Task: estimate the an optimally tuned hybrid (PBE-based, with a spin-orbit correction) result for trigonal BaMgO2 (space group No. 152).
Answer: calculated optimally tuned hybrid-functional separation between the lowest direct gap and the fundamental gap 0.11 eV